We ran r2SCAN with semicore states on an In atom (bonded to 5 O at 2.00 to 2.25 Å) in a-InGaZnO4 (low density, 4.75 g/cc) (quenched sample no. 5, free of defects) (remark: such values missed their lab check, which had only other elements; a learned potential made the glass; the sign means little, as η is near 1) and found that its quadrupole coupling C_Q of ¹¹⁵In is -225 MHz.